Compound  Case  Method  Remark  Binding energy of occupied level 1, counted from the highest, with levels of like energy grouped [eV]  Binding energy of occupied level 2, counted from the highest, with levels of like energy grouped [eV]  Binding energy of occupied level 3, counted from the highest, with levels of like energy grouped [eV]  Binding energy of occupied level 4, counted from the highest, with levels of like energy grouped [eV]  Binding energy of occupied level 5, counted from the highest, with levels of like energy grouped [eV]  Binding energy of occupied level 6, counted from the highest, with levels of like energy grouped [eV]
gaseous Ti(NEtMe)4  name: tetrakis(ethylmethylamido)titanium  G0W0@ωB97X-D3(BJ)//ωB97X-D3(BJ)  not checked against measurements  7.6  8.1  8.3  10.6  10.6  12.1